Relaxed structures from a DFT study of these cases:
- a 2-atom Mg cluster on bare C54-TiSi2(001)
- a single Mg adatom on bare C54-TiSi2(001)
- a 3-atom Mg cluster on bare C54-TiSi2(001)
- a 4-atom Mg cluster on bare C54-TiSi2(001)
- a 5-atom Mg cluster on bare C54-TiSi2(001)
- a 6-atom Mg cluster on bare C54-TiSi2(001)

They can include metastable forms and reference structures, such as a clean host or a free molecule. Learned potentials proposed many of the starting structures, and made any amorphous part.

A slab (Mg4Si64Ti32), relaxed in PBEsol with the first 48 atoms held:
100
Lattice="12.5473 0 0 -1.763 12.492 0 0 0 25" pbc="T T F"
Si 4.962 0.254 2
Ti 2.242 0.781 2
Si 12.07 1.307 2
Si 9.447 1.816 2
Ti 6.727 2.342 2
Si 4.008 2.869 2
Si 1.384 3.377 2
Ti 11.212 3.904 2
Si 8.493 4.43 2
Si 5.869 4.938 2
Ti 3.15 5.465 2
Si 0.43 5.992 2
Si 10.354 6.5 2
Ti 7.634 7.027 2
Si 4.915 7.553 2
Si 2.292 8.062 2
Ti -0.428 8.588 2
Si 9.4 9.115 2
Si 6.776 9.623 2
Ti 4.057 10.15 2
Si 1.338 10.676 2
Si -1.286 11.184 2
Ti 8.542 11.711 2
Si 5.822 12.238 2
Ti 0 0 4.127
Si 9.828 0.527 4.127
Si 7.204 1.035 4.127
Ti 4.485 1.562 4.127
Si 1.765 2.088 4.127
Si 11.689 2.596 4.127
Ti 8.97 3.123 4.127
Si 6.25 3.65 4.127
Si 3.627 4.158 4.127
Ti 0.907 4.684 4.127
Si 10.735 5.211 4.127
Si 8.111 5.719 4.127
Ti 5.392 6.246 4.127
Si 2.673 6.773 4.127
Si 0.049 7.281 4.127
Ti 9.877 7.807 4.127
Si 7.158 8.334 4.127
Si 4.534 8.842 4.127
Ti 1.814 9.369 4.127
Si -0.905 9.896 4.127
Si 9.019 10.404 4.127
Ti 6.299 10.93 4.127
Si 3.58 11.457 4.127
Si 0.956 11.965 4.127
Ti 2.696 3.123 6.25
Si 0.914 8.307 6.247
Ti 8.088 9.369 6.216
Si 2.715 10.431 6.247
Si 3.524 0.57 6.274
Si 0.896 1.088 6.273
Ti 10.757 1.569 6.323
Si 8.08 2.051 6.261
Si 5.427 2.555 6.308
Si -0.035 3.691 6.308
Si 9.86 4.195 6.262
Ti 7.182 4.677 6.322
Si 4.496 5.159 6.273
Si 1.868 5.676 6.274
Ti -0.876 6.265 6.255
Si 8.934 6.819 6.277
Si 6.311 7.276 6.281
Ti 3.608 7.8 6.319
Si 10.801 8.828 6.258
Si 5.375 9.91 6.258
Ti 0.021 10.938 6.319
Si 9.865 11.461 6.281
Si 7.242 11.918 6.277
Ti 4.504 12.473 6.255
Ti 8.498 0.67 8.386
Si 5.753 1.172 8.438
Si 3.138 1.878 8.429
Si 10.292 3.063 8.368
Si 7.642 3.18 8.367
Si 2.253 4.369 8.428
Si -0.36 5.074 8.438
Ti 9.444 5.577 8.386
Si 4.187 6.345 8.364
Ti 1.488 7.016 8.36
Si 11.231 7.592 8.363
Si 8.476 8.181 8.424
Ti 5.788 8.613 8.372
Si 3.083 9.293 8.362
Si 0.547 9.445 8.362
Ti 10.389 10.125 8.372
Si 7.702 10.557 8.424
Si 4.947 11.147 8.363
Ti 2.143 11.722 8.36
Si -0.556 12.393 8.364
Si 11.18 0.127 8.465
Ti 0.368 2.377 8.454
Ti 5.023 3.869 8.453
Si 6.762 6.119 8.466
Mg 10.123 1.613 10.667
Mg 7.001 1.812 10.68
Mg 10.943 4.428 10.679
Mg 7.824 4.627 10.667

A slab (Mg4Si64Ti32), relaxed in RPBE with the first 48 atoms held:
100
Lattice="12.5473 0 0 -1.763 12.492 0 0 0 25" pbc="T T F"
Si 4.962 0.254 2
Ti 2.242 0.781 2
Si 12.07 1.307 2
Si 9.447 1.816 2
Ti 6.727 2.342 2
Si 4.008 2.869 2
Si 1.384 3.377 2
Ti 11.212 3.904 2
Si 8.493 4.43 2
Si 5.869 4.938 2
Ti 3.15 5.465 2
Si 0.43 5.992 2
Si 10.354 6.5 2
Ti 7.634 7.027 2
Si 4.915 7.553 2
Si 2.292 8.062 2
Ti -0.428 8.588 2
Si 9.4 9.115 2
Si 6.776 9.623 2
Ti 4.057 10.15 2
Si 1.338 10.676 2
Si -1.286 11.184 2
Ti 8.542 11.711 2
Si 5.822 12.238 2
Ti 0 0 4.127
Si 9.828 0.527 4.127
Si 7.204 1.035 4.127
Ti 4.485 1.562 4.127
Si 1.765 2.088 4.127
Si 11.689 2.596 4.127
Ti 8.97 3.123 4.127
Si 6.25 3.65 4.127
Si 3.627 4.158 4.127
Ti 0.907 4.684 4.127
Si 10.735 5.211 4.127
Si 8.111 5.719 4.127
Ti 5.392 6.246 4.127
Si 2.673 6.773 4.127
Si 0.049 7.281 4.127
Ti 9.877 7.807 4.127
Si 7.158 8.334 4.127
Si 4.534 8.842 4.127
Ti 1.814 9.369 4.127
Si -0.905 9.896 4.127
Si 9.019 10.404 4.127
Ti 6.299 10.93 4.127
Si 3.58 11.457 4.127
Si 0.956 11.965 4.127
Si 3.534 0.563 6.317
Si 0.919 1.061 6.324
Si 8.047 2.073 6.329
Si 5.43 2.558 6.318
Ti 2.699 3.125 6.286
Si -0.054 3.672 6.343
Ti 7.171 4.692 6.307
Si 4.471 5.195 6.303
Si 1.865 5.685 6.313
Ti -0.865 6.255 6.283
Si 8.937 6.789 6.341
Si 6.319 7.287 6.303
Ti 3.607 7.809 6.346
Si 0.901 8.317 6.299
Si 10.823 8.808 6.301
Ti 8.088 9.366 6.275
Si 5.362 9.928 6.331
Si 2.744 10.424 6.293
Ti 0.029 10.931 6.335
Si 9.853 11.459 6.315
Ti 4.504 12.486 6.284
Ti 10.75 1.571 6.416
Si 9.905 4.167 6.359
Si 7.244 11.942 6.361
Si 7.615 3.353 8.424
Si 6.686 6.078 8.435
Si 3.121 9.283 8.441
Si 0.558 9.493 8.444
Si -0.492 12.345 8.445
Si 5.814 1.256 8.482
Si 3.162 1.86 8.486
Ti 4.96 3.865 8.484
Si 2.259 4.39 8.493
Si -0.384 5.049 8.477
Si 4.135 6.354 8.458
Ti 1.472 7.03 8.456
Si 11.184 7.534 8.451
Si 8.519 8.164 8.511
Ti 5.803 8.6 8.482
Ti 10.401 10.104 8.453
Si 7.668 10.589 8.503
Si 4.96 11.23 8.506
Ti 2.213 11.74 8.469
Si 11.254 0.075 8.553
Ti 8.524 0.772 8.566
Ti 0.435 2.385 8.552
Si 10.231 2.996 8.629
Ti 9.367 5.498 8.565
Mg 10.814 1.353 10.849
Mg 8.495 3.312 10.896
Mg 11.37 4.34 10.871
Mg 10.298 2.814 13.38

A slab (Mg4Si64Ti32), relaxed in PBEsol with the first 48 atoms held:
100
Lattice="12.5473 0 0 -1.763 12.492 0 0 0 25" pbc="T T F"
Si 4.962 0.254 2
Ti 2.242 0.781 2
Si 12.07 1.307 2
Si 9.447 1.816 2
Ti 6.727 2.342 2
Si 4.008 2.869 2
Si 1.384 3.377 2
Ti 11.212 3.904 2
Si 8.493 4.43 2
Si 5.869 4.938 2
Ti 3.15 5.465 2
Si 0.43 5.992 2
Si 10.354 6.5 2
Ti 7.634 7.027 2
Si 4.915 7.553 2
Si 2.292 8.062 2
Ti -0.428 8.588 2
Si 9.4 9.115 2
Si 6.776 9.623 2
Ti 4.057 10.15 2
Si 1.338 10.676 2
Si -1.286 11.184 2
Ti 8.542 11.711 2
Si 5.822 12.238 2
Ti 0 0 4.127
Si 9.828 0.527 4.127
Si 7.204 1.035 4.127
Ti 4.485 1.562 4.127
Si 1.765 2.088 4.127
Si 11.689 2.596 4.127
Ti 8.97 3.123 4.127
Si 6.25 3.65 4.127
Si 3.627 4.158 4.127
Ti 0.907 4.684 4.127
Si 10.735 5.211 4.127
Si 8.111 5.719 4.127
Ti 5.392 6.246 4.127
Si 2.673 6.773 4.127
Si 0.049 7.281 4.127
Ti 9.877 7.807 4.127
Si 7.158 8.334 4.127
Si 4.534 8.842 4.127
Ti 1.814 9.369 4.127
Si -0.905 9.896 4.127
Si 9.019 10.404 4.127
Ti 6.299 10.93 4.127
Si 3.58 11.457 4.127
Si 0.956 11.965 4.127
Ti 8.088 9.366 6.241
Si 2.731 10.427 6.247
Si 3.543 0.558 6.271
Si 0.907 1.067 6.278
Si 8.055 2.072 6.282
Si 5.419 2.563 6.271
Ti 2.7 3.124 6.256
Si -0.047 3.67 6.293
Si 9.897 4.168 6.309
Ti 7.166 4.696 6.268
Si 4.483 5.189 6.255
Si 1.856 5.688 6.267
Ti -0.864 6.258 6.251
Si 8.946 6.782 6.294
Si 6.309 7.288 6.259
Ti 3.608 7.809 6.314
Si 0.915 8.309 6.252
Si 10.813 8.812 6.257
Si 5.372 9.921 6.283
Ti 0.03 10.93 6.306
Si 9.867 11.454 6.265
Si 7.233 11.948 6.313
Ti 4.5 12.485 6.255
Ti 10.751 1.571 6.365
Si 7.599 3.35 8.339
Si 11.242 0.071 8.448
Si 5.804 1.287 8.396
Si 3.177 1.831 8.399
Ti 4.949 3.87 8.392
Si 2.245 4.415 8.408
Si -0.371 5.026 8.382
Si 6.698 6.08 8.361
Si 4.134 6.347 8.367
Ti 1.459 7.027 8.366
Si 11.166 7.549 8.376
Si 8.536 8.132 8.415
Ti 5.821 8.595 8.392
Si 3.128 9.287 8.357
Si 0.552 9.477 8.359
Ti 10.386 10.107 8.363
Si 7.658 10.612 8.414
Si 4.986 11.202 8.417
Ti 2.229 11.736 8.376
Si -0.488 12.358 8.365
Ti 8.518 0.784 8.469
Ti 0.438 2.384 8.457
Si 10.24 2.988 8.526
Ti 9.376 5.482 8.471
Mg 10.811 1.36 10.689
Mg 8.514 3.304 10.745
Mg 11.36 4.326 10.72
Mg 10.29 2.824 13.175

A slab (Mg5Si64Ti32), relaxed in r2SCAN+rVV10 with the first 48 atoms held:
101
Lattice="12.5473 0 0 -1.763 12.492 0 0 0 25" pbc="T T F"
Si 4.962 0.254 2
Ti 2.242 0.781 2
Si 12.07 1.307 2
Si 9.447 1.816 2
Ti 6.727 2.342 2
Si 4.008 2.869 2
Si 1.384 3.377 2
Ti 11.212 3.904 2
Si 8.493 4.43 2
Si 5.869 4.938 2
Ti 3.15 5.465 2
Si 0.43 5.992 2
Si 10.354 6.5 2
Ti 7.634 7.027 2
Si 4.915 7.553 2
Si 2.292 8.062 2
Ti -0.428 8.588 2
Si 9.4 9.115 2
Si 6.776 9.623 2
Ti 4.057 10.15 2
Si 1.338 10.676 2
Si -1.286 11.184 2
Ti 8.542 11.711 2
Si 5.822 12.238 2
Ti 0 0 4.127
Si 9.828 0.527 4.127
Si 7.204 1.035 4.127
Ti 4.485 1.562 4.127
Si 1.765 2.088 4.127
Si 11.689 2.596 4.127
Ti 8.97 3.123 4.127
Si 6.25 3.65 4.127
Si 3.627 4.158 4.127
Ti 0.907 4.684 4.127
Si 10.735 5.211 4.127
Si 8.111 5.719 4.127
Ti 5.392 6.246 4.127
Si 2.673 6.773 4.127
Si 0.049 7.281 4.127
Ti 9.877 7.807 4.127
Si 7.158 8.334 4.127
Si 4.534 8.842 4.127
Ti 1.814 9.369 4.127
Si -0.905 9.896 4.127
Si 9.019 10.404 4.127
Ti 6.299 10.93 4.127
Si 3.58 11.457 4.127
Si 0.956 11.965 4.127
Si 8.051 2.033 6.245
Si 4.495 5.184 6.241
Si 6.295 7.295 6.244
Si 2.723 10.461 6.243
Ti 4.504 12.49 6.226
Si 3.533 0.563 6.266
Si 0.92 1.066 6.26
Ti 10.755 1.551 6.309
Si 5.423 2.544 6.277
Ti 2.715 3.121 6.26
Si -0.042 3.682 6.314
Si 9.909 4.152 6.31
Ti 7.181 4.674 6.335
Si 1.843 5.684 6.302
Ti -0.873 6.247 6.32
Si 8.952 6.813 6.324
Ti 3.605 7.823 6.327
Si 0.886 8.346 6.291
Si 10.827 8.816 6.321
Ti 8.078 9.359 6.264
Si 5.352 9.952 6.274
Ti 0.022 10.952 6.286
Si 9.862 11.421 6.26
Si 7.243 11.923 6.268
Si 11.247 0.111 8.353
Ti 8.527 0.691 8.393
Si 5.86 1.206 8.427
Si 3.183 1.851 8.393
Ti 0.398 2.329 8.424
Si 7.666 3.122 8.368
Ti 5.046 3.874 8.366
Si 2.316 4.362 8.436
Ti 9.399 5.486 8.413
Si 6.67 6.209 8.378
Si 4.163 6.292 8.354
Ti 1.489 7.051 8.425
Ti 5.688 8.599 8.355
Si 3.066 9.358 8.356
Si 0.524 9.602 8.398
Ti 10.325 10.143 8.436
Si 7.518 10.616 8.386
Si 4.883 11.265 8.423
Ti 2.217 11.787 8.404
Si -0.509 12.349 8.363
Si 10.158 2.867 8.459
Si -0.264 4.995 8.521
Si 11.355 7.575 8.528
Si 8.367 8.16 8.525
Mg 10.867 4.02 10.673
Mg 9.668 7.496 10.693
Mg 1.264 4.002 10.789
Mg -0.526 9.318 10.775
Mg -0.143 6.487 10.966

A slab (Mg5Si64Ti32), relaxed in r2SCAN+rVV10 with the first 48 atoms held:
101
Lattice="12.5473 0 0 -1.763 12.492 0 0 0 25" pbc="T T F"
Si 4.962 0.254 2
Ti 2.242 0.781 2
Si 12.07 1.307 2
Si 9.447 1.816 2
Ti 6.727 2.342 2
Si 4.008 2.869 2
Si 1.384 3.377 2
Ti 11.212 3.904 2
Si 8.493 4.43 2
Si 5.869 4.938 2
Ti 3.15 5.465 2
Si 0.43 5.992 2
Si 10.354 6.5 2
Ti 7.634 7.027 2
Si 4.915 7.553 2
Si 2.292 8.062 2
Ti -0.428 8.588 2
Si 9.4 9.115 2
Si 6.776 9.623 2
Ti 4.057 10.15 2
Si 1.338 10.676 2
Si -1.286 11.184 2
Ti 8.542 11.711 2
Si 5.822 12.238 2
Ti 0 0 4.127
Si 9.828 0.527 4.127
Si 7.204 1.035 4.127
Ti 4.485 1.562 4.127
Si 1.765 2.088 4.127
Si 11.689 2.596 4.127
Ti 8.97 3.123 4.127
Si 6.25 3.65 4.127
Si 3.627 4.158 4.127
Ti 0.907 4.684 4.127
Si 10.735 5.211 4.127
Si 8.111 5.719 4.127
Ti 5.392 6.246 4.127
Si 2.673 6.773 4.127
Si 0.049 7.281 4.127
Ti 9.877 7.807 4.127
Si 7.158 8.334 4.127
Si 4.534 8.842 4.127
Ti 1.814 9.369 4.127
Si -0.905 9.896 4.127
Si 9.019 10.404 4.127
Ti 6.299 10.93 4.127
Si 3.58 11.457 4.127
Si 0.956 11.965 4.127
Si 0.889 1.062 6.246
Si 9.882 4.221 6.243
Ti -0.881 6.246 6.22
Si 0.903 8.27 6.242
Si 9.895 11.43 6.245
Ti 6.274 0 6.276
Si 3.541 0.58 6.306
Ti 10.751 1.574 6.337
Si 8.033 2.109 6.297
Si 5.429 2.563 6.32
Ti 2.684 3.111 6.269
Si -0.037 3.706 6.276
Ti 7.18 4.708 6.32
Si 4.483 5.16 6.274
Si 1.861 5.667 6.265
Si 8.923 6.824 6.265
Si 6.301 7.333 6.273
Ti 3.604 7.784 6.321
Si 10.821 8.786 6.275
Ti 8.102 9.381 6.269
Si 5.354 9.928 6.319
Si 2.752 10.382 6.298
Ti 0.033 10.918 6.337
Si 7.243 11.911 6.306
Si 11.295 0.011 8.381
Ti 8.644 0.795 8.36
Si 5.827 1.222 8.449
Ti 0.29 2.366 8.36
Si 10.216 3.132 8.364
Si 2.151 4.361 8.404
Si -0.498 5.039 8.424
Ti 9.376 5.558 8.39
Si 6.667 6.174 8.372
Si 4.117 6.318 8.373
Ti 1.405 6.932 8.388
Si 11.28 7.451 8.423
Si 8.632 8.13 8.404
Si 0.566 9.358 8.364
Ti 10.492 10.125 8.359
Si 4.966 11.271 8.448
Ti 2.14 11.697 8.362
Si -0.513 12.48 8.381
Si 7.74 3.362 8.479
Ti 4.997 3.87 8.463
Ti 5.788 8.622 8.463
Si 3.041 9.128 8.483
Si 2.966 1.944 8.567
Si 7.815 10.549 8.565
Mg 4.282 1.121 10.693
Mg 7.163 2.079 10.676
Mg 3.629 10.42 10.674
Mg 6.508 11.379 10.694
Mg 6.275 0.003 12.559

A slab (Mg5Si64Ti32), relaxed in r2SCAN+rVV10 with the first 48 atoms held:
101
Lattice="12.5473 0 0 -1.763 12.492 0 0 0 25" pbc="T T F"
Si 4.962 0.254 2
Ti 2.242 0.781 2
Si 12.07 1.307 2
Si 9.447 1.816 2
Ti 6.727 2.342 2
Si 4.008 2.869 2
Si 1.384 3.377 2
Ti 11.212 3.904 2
Si 8.493 4.43 2
Si 5.869 4.938 2
Ti 3.15 5.465 2
Si 0.43 5.992 2
Si 10.354 6.5 2
Ti 7.634 7.027 2
Si 4.915 7.553 2
Si 2.292 8.062 2
Ti -0.428 8.588 2
Si 9.4 9.115 2
Si 6.776 9.623 2
Ti 4.057 10.15 2
Si 1.338 10.676 2
Si -1.286 11.184 2
Ti 8.542 11.711 2
Si 5.822 12.238 2
Ti 0 0 4.127
Si 9.828 0.527 4.127
Si 7.204 1.035 4.127
Ti 4.485 1.562 4.127
Si 1.765 2.088 4.127
Si 11.689 2.596 4.127
Ti 8.97 3.123 4.127
Si 6.25 3.65 4.127
Si 3.627 4.158 4.127
Ti 0.907 4.684 4.127
Si 10.735 5.211 4.127
Si 8.111 5.719 4.127
Ti 5.392 6.246 4.127
Si 2.673 6.773 4.127
Si 0.049 7.281 4.127
Ti 9.877 7.807 4.127
Si 7.158 8.334 4.127
Si 4.534 8.842 4.127
Ti 1.814 9.369 4.127
Si -0.905 9.896 4.127
Si 9.019 10.404 4.127
Ti 6.299 10.93 4.127
Si 3.58 11.457 4.127
Si 0.956 11.965 4.127
Ti 6.255 0.017 6.216
Ti 2.716 3.122 6.214
Si 4.474 5.177 6.244
Si 10.84 8.913 6.219
Si 2.7 10.481 6.249
Ti 0.004 10.949 6.245
Si 3.536 0.569 6.256
Si 0.947 1.041 6.261
Ti 10.762 1.55 6.28
Si 8.06 2.029 6.267
Si 5.437 2.551 6.261
Si -0.015 3.607 6.262
Si 9.944 4.122 6.294
Si 1.834 5.662 6.343
Si 8.88 6.769 6.268
Si 6.33 7.314 6.321
Ti 3.565 7.808 6.331
Ti 8.084 9.347 6.322
Si 5.327 9.94 6.254
Si 9.803 11.507 6.27
Si 7.24 11.921 6.29
Ti 7.192 4.677 6.36
Ti -0.885 6.272 6.406
Si 0.853 8.382 6.353
Si 10.22 7.761 8.171
Si -0.352 12.279 8.316
Ti 8.576 0.686 8.447
Si 5.896 1.274 8.408
Si 3.222 1.901 8.355
Si 7.713 3.138 8.377
Ti 5.053 3.854 8.35
Si -0.259 4.672 8.446
Ti 9.32 5.358 8.413
Si 4.073 6.212 8.4
Ti 1.465 7.054 8.449
Ti 5.421 8.573 8.359
Si 2.93 9.377 8.395
Ti 10.306 10.296 8.357
Si 4.835 11.266 8.391
Ti 2.264 11.843 8.412
Si 11.393 0.339 8.457
Ti 0.555 2.302 8.468
Si 10.305 2.862 8.453
Si 2.354 4.3 8.46
Si 6.557 6.215 8.498
Si 0.488 9.735 8.455
Si 7.242 10.537 8.453
Mg 8.103 8.273 9.531
Si 11.565 6.435 9.625
Mg -1.123 8.919 10.486
Mg 8.473 11.36 10.634
Mg -1.308 12.368 10.729
Mg 10.766 1.703 10.787

A slab (Mg5Si64Ti32), relaxed in RPBE with the first 48 atoms held:
101
Lattice="12.5473 0 0 -1.763 12.492 0 0 0 25" pbc="T T F"
Si 4.962 0.254 2
Ti 2.242 0.781 2
Si 12.07 1.307 2
Si 9.447 1.816 2
Ti 6.727 2.342 2
Si 4.008 2.869 2
Si 1.384 3.377 2
Ti 11.212 3.904 2
Si 8.493 4.43 2
Si 5.869 4.938 2
Ti 3.15 5.465 2
Si 0.43 5.992 2
Si 10.354 6.5 2
Ti 7.634 7.027 2
Si 4.915 7.553 2
Si 2.292 8.062 2
Ti -0.428 8.588 2
Si 9.4 9.115 2
Si 6.776 9.623 2
Ti 4.057 10.15 2
Si 1.338 10.676 2
Si -1.286 11.184 2
Ti 8.542 11.711 2
Si 5.822 12.238 2
Ti 0 0 4.127
Si 9.828 0.527 4.127
Si 7.204 1.035 4.127
Ti 4.485 1.562 4.127
Si 1.765 2.088 4.127
Si 11.689 2.596 4.127
Ti 8.97 3.123 4.127
Si 6.25 3.65 4.127
Si 3.627 4.158 4.127
Ti 0.907 4.684 4.127
Si 10.735 5.211 4.127
Si 8.111 5.719 4.127
Ti 5.392 6.246 4.127
Si 2.673 6.773 4.127
Si 0.049 7.281 4.127
Ti 9.877 7.807 4.127
Si 7.158 8.334 4.127
Si 4.534 8.842 4.127
Ti 1.814 9.369 4.127
Si -0.905 9.896 4.127
Si 9.019 10.404 4.127
Ti 6.299 10.93 4.127
Si 3.58 11.457 4.127
Si 0.956 11.965 4.127
Ti 6.266 0 6.271
Si 3.534 0.558 6.306
Si 0.927 1.055 6.307
Ti 10.755 1.556 6.318
Si 8.04 2.051 6.292
Si 5.426 2.558 6.309
Ti 2.713 3.124 6.302
Si 9.918 4.14 6.35
Ti 7.186 4.672 6.35
Si 4.486 5.194 6.282
Si 1.846 5.693 6.335
Si 6.309 7.283 6.284
Ti 3.604 7.822 6.34
Si 0.879 8.352 6.331
Ti 8.079 9.357 6.306
Si 5.352 9.938 6.306
Si 2.731 10.444 6.289
Ti 0.02 10.947 6.316
Si 9.852 11.443 6.306
Si 7.237 11.935 6.305
Si -0.039 3.676 6.357
Ti -0.874 6.247 6.358
Si 8.951 6.803 6.359
Si 10.824 8.82 6.362
Si 11.216 0.182 8.438
Si 7.704 3.187 8.444
Ti 5.042 3.887 8.448
Si 6.678 6.165 8.444
Si 4.146 6.332 8.419
Ti 5.712 8.592 8.438
Si 3.07 9.306 8.43
Si 7.526 10.632 8.446
Si -0.507 12.299 8.443
Ti 8.5 0.696 8.477
Si 5.842 1.264 8.473
Si 3.195 1.839 8.46
Ti 0.424 2.326 8.513
Si 10.222 2.805 8.546
Si 2.31 4.387 8.507
Ti 9.397 5.465 8.491
Ti 1.478 7.054 8.501
Si 0.501 9.628 8.488
Ti 10.299 10.159 8.513
Si 4.895 11.219 8.473
Ti 2.233 11.778 8.478
Si -0.292 4.995 8.594
Si 11.318 7.567 8.606
Si 8.414 8.12 8.583
Mg 10.847 4.045 10.808
Mg 9.65 7.396 10.84
Mg 1.294 3.961 10.926
Mg -0.603 9.366 10.911
Mg -0.064 6.516 11.118

A slab (Mg5Si64Ti32), relaxed in PBEsol with the first 48 atoms held:
101
Lattice="12.5473 0 0 -1.763 12.492 0 0 0 25" pbc="T T F"
Si 4.962 0.254 2
Ti 2.242 0.781 2
Si 12.07 1.307 2
Si 9.447 1.816 2
Ti 6.727 2.342 2
Si 4.008 2.869 2
Si 1.384 3.377 2
Ti 11.212 3.904 2
Si 8.493 4.43 2
Si 5.869 4.938 2
Ti 3.15 5.465 2
Si 0.43 5.992 2
Si 10.354 6.5 2
Ti 7.634 7.027 2
Si 4.915 7.553 2
Si 2.292 8.062 2
Ti -0.428 8.588 2
Si 9.4 9.115 2
Si 6.776 9.623 2
Ti 4.057 10.15 2
Si 1.338 10.676 2
Si -1.286 11.184 2
Ti 8.542 11.711 2
Si 5.822 12.238 2
Ti 0 0 4.127
Si 9.828 0.527 4.127
Si 7.204 1.035 4.127
Ti 4.485 1.562 4.127
Si 1.765 2.088 4.127
Si 11.689 2.596 4.127
Ti 8.97 3.123 4.127
Si 6.25 3.65 4.127
Si 3.627 4.158 4.127
Ti 0.907 4.684 4.127
Si 10.735 5.211 4.127
Si 8.111 5.719 4.127
Ti 5.392 6.246 4.127
Si 2.673 6.773 4.127
Si 0.049 7.281 4.127
Ti 9.877 7.807 4.127
Si 7.158 8.334 4.127
Si 4.534 8.842 4.127
Ti 1.814 9.369 4.127
Si -0.905 9.896 4.127
Si 9.019 10.404 4.127
Ti 6.299 10.93 4.127
Si 3.58 11.457 4.127
Si 0.956 11.965 4.127
Ti 6.267 0.001 6.241
Si 8.051 2.051 6.246
Si 4.496 5.191 6.24
Si 6.294 7.289 6.24
Si 2.721 10.446 6.246
Si 3.546 0.551 6.261
Si 0.917 1.056 6.263
Ti 10.755 1.553 6.28
Si 5.414 2.564 6.264
Ti 2.715 3.12 6.265
Si -0.028 3.671 6.31
Si 9.905 4.147 6.301
Ti 7.181 4.676 6.32
Si 1.832 5.696 6.29
Ti -0.874 6.247 6.31
Si 8.962 6.8 6.31
Ti 3.605 7.82 6.31
Si 0.889 8.347 6.286
Si 10.813 8.824 6.314
Ti 8.074 9.363 6.268
Si 5.364 9.933 6.262
Ti 0.022 10.948 6.275
Si 9.864 11.436 6.26
Si 7.225 11.945 6.258
Si 4.141 6.331 8.346
Si 11.218 0.169 8.356
Ti 8.495 0.712 8.387
Si 5.825 1.291 8.385
Si 3.179 1.813 8.376
Ti 0.423 2.32 8.424
Si 10.225 2.823 8.434
Si 7.694 3.187 8.364
Ti 5.024 3.89 8.359
Si 2.299 4.397 8.412
Ti 9.409 5.471 8.408
Si 6.682 6.174 8.366
Ti 1.46 7.05 8.412
Ti 5.735 8.594 8.351
Si 3.079 9.303 8.35
Si 0.505 9.627 8.395
Ti 10.303 10.161 8.426
Si 7.538 10.667 8.361
Si 4.916 11.197 8.385
Ti 2.247 11.769 8.391
Si -0.498 12.301 8.368
Si -0.304 4.978 8.494
Si 11.303 7.576 8.502
Si 8.44 8.11 8.467
Mg 10.839 4.033 10.664
Mg 9.641 7.422 10.694
Mg 1.249 3.969 10.773
Mg -0.61 9.33 10.756
Mg -0.128 6.494 10.92

A slab (Mg5Si64Ti32), relaxed in RPBE with the first 48 atoms held:
101
Lattice="12.5473 0 0 -1.763 12.492 0 0 0 25" pbc="T T F"
Si 4.962 0.254 2
Ti 2.242 0.781 2
Si 12.07 1.307 2
Si 9.447 1.816 2
Ti 6.727 2.342 2
Si 4.008 2.869 2
Si 1.384 3.377 2
Ti 11.212 3.904 2
Si 8.493 4.43 2
Si 5.869 4.938 2
Ti 3.15 5.465 2
Si 0.43 5.992 2
Si 10.354 6.5 2
Ti 7.634 7.027 2
Si 4.915 7.553 2
Si 2.292 8.062 2
Ti -0.428 8.588 2
Si 9.4 9.115 2
Si 6.776 9.623 2
Ti 4.057 10.15 2
Si 1.338 10.676 2
Si -1.286 11.184 2
Ti 8.542 11.711 2
Si 5.822 12.238 2
Ti 0 0 4.127
Si 9.828 0.527 4.127
Si 7.204 1.035 4.127
Ti 4.485 1.562 4.127
Si 1.765 2.088 4.127
Si 11.689 2.596 4.127
Ti 8.97 3.123 4.127
Si 6.25 3.65 4.127
Si 3.627 4.158 4.127
Ti 0.907 4.684 4.127
Si 10.735 5.211 4.127
Si 8.111 5.719 4.127
Ti 5.392 6.246 4.127
Si 2.673 6.773 4.127
Si 0.049 7.281 4.127
Ti 9.877 7.807 4.127
Si 7.158 8.334 4.127
Si 4.534 8.842 4.127
Ti 1.814 9.369 4.127
Si -0.905 9.896 4.127
Si 9.019 10.404 4.127
Ti 6.299 10.93 4.127
Si 3.58 11.457 4.127
Si 0.956 11.965 4.127
Ti 6.274 0 6.316
Si 3.543 0.572 6.344
Si 0.901 1.052 6.285
Si 8.024 2.116 6.339
Ti 2.685 3.11 6.307
Si -0.039 3.695 6.31
Si 9.889 4.207 6.288
Ti 7.179 4.702 6.336
Si 4.473 5.175 6.32
Si 1.86 5.677 6.303
Ti -0.882 6.246 6.262
Si 8.924 6.815 6.303
Si 6.311 7.317 6.319
Ti 3.605 7.79 6.336
Si 0.895 8.285 6.288
Si 10.823 8.796 6.31
Ti 8.1 9.382 6.307
Si 2.76 10.376 6.339
Si 9.883 11.44 6.285
Si 7.242 11.92 6.344
Ti 10.748 1.574 6.356
Si 5.426 2.573 6.358
Si 5.357 9.919 6.357
Ti 0.036 10.918 6.356
Si 11.284 0.048 8.443
Ti 0.302 2.36 8.44
Si 10.202 3.088 8.44
Si 6.677 6.113 8.447
Si 4.107 6.38 8.447
Si 0.581 9.403 8.44
Ti 10.481 10.132 8.44
Si -0.501 12.444 8.443
Ti 8.632 0.798 8.45
Si 5.815 1.24 8.515
Ti 4.97 3.878 8.549
Si 2.159 4.372 8.466
Si -0.49 5.005 8.479
Ti 9.391 5.555 8.472
Ti 1.393 6.936 8.472
Si 11.273 7.486 8.479
Si 8.624 8.119 8.466
Ti 5.814 8.614 8.549
Si 4.971 11.252 8.514
Ti 2.153 11.694 8.451
Si 2.996 1.915 8.624
Si 7.698 3.406 8.563
Si 3.085 9.085 8.564
Si 7.787 10.578 8.623
Mg 4.272 1.09 10.828
Mg 7.167 2.076 10.806
Mg 3.618 10.417 10.805
Mg 6.513 11.404 10.828
Mg 6.273 0.001 12.796
